{"formula": "half-Heusler MnPdSb", "sg": "F-43m", "case": "transition: Curie", "xc": "GGA-PBE", "magnetic disordering energy [meV per spin]": 142, "local magnetic moment size in the magnetically disordered state relative to the ordered state [%]": 101, "pressure difference Δp (magnetically disordered minus ordered) [GPa]": 0.7}